First-principles data

| crystal | space group | case | functional | remark | result |
|---|---|---|---|---|---|
| Heusler GaCo2Fe | - | +1.5% uniaxial strain along [111], other dimensions held | DFT-HSE06 | - | density of states within about 0.2 eV of the Fermi energy 0.616 states/eV per atom; spin polarization ratio near the Fermi energy -61.78 %; largest local spin magnetic moment μ_spin 3.269 Bohr magnetons; energy difference ΔE with respect to the unstrained lattice 2.346 meV atom⁻¹; applied uniaxial stress (σ > 0 for tension) 3.864 GPa |
| rhombohedral CuRh2Ba | R-3m | - | DFT-HSE06 | - | computed energy band gap 0.00 eV |
| tetragonal Cu3NiTi4 | P4mm | - | SevenNet-0 (machine-learned potential) | without LO-TO splitting | ω_max(Γ) 249 cm-1 |
| CaY3Pt4Mg2 | C2 | - | DFT-r2SCAN | - | computed energy band gap 0.00 eV |
| monoclinic Cu3MnAu8 | C2/m | - | DFT-r2SCAN | doubtful: the cell and its end members may not have kept one structure | E_mix (ref. Au2Cu and Au2Mn, both I4/mmm) 14.25 meV atom⁻¹ |
| cubic TaFeF6 | Fm-3m | +1% uniaxial strain along [001] | CHGNet 0.3.0 (machine-learned potential) | without LO-TO splitting | ω_max(Γ) 549 cm-1 |
| CaGa3Al4 | P4/mmm | on the lattice of SrGa3Al4 | DFT-PBEsol | - | density of states within about 0.2 eV of the Fermi energy 0.285 states/eV per atom |
| tetragonal ordered In0.25Al0.75Sb | P-4m2 | - | PET-OMAD-S (machine-learned potential) | - | volume 30.4 A^3/atom |
| tetragonal MgCaNa2As2 | P-4m2 | - | DFT-PBEsol | - | volume 25.7 A^3/atom |
| tetragonal InZrSc2 | P4/mmm | - | MACE-MPA-0 (machine-learned potential) | - | volume 23.2 A^3/atom |
| orthorhombic CuSr2 | Pnnm | - | DFT-r2SCAN | - | lowest optical phonon frequency at Γ (imaginary shown as negative) 35.98 cm-1 |
| orthorhombic Bi2Sc3Se | Immm | - | r2SCAN+SOC | - | density of states within about 0.2 eV of the Fermi energy 0.430 states/eV per atom |